- zinc phosphorus trisulfide (Zn₂P₂S₆) (C2/m): r2SCAN+rVV10 theoretical density 3.23 g/cc, decomposition energy (negative if stable) -3 meV atom⁻¹, cohesive energy 3.42 eV/atom [experiment: density 3.24 g/cm³ (monoclinic, calculated from X-ray cell)]
- iodine pentafluoride (IF₅) (P4): vdW-DF-cx theoretical density 2.32 g/cc [experiment: IF5 (C2/c): density 3.75 g/cm³ (273 K)]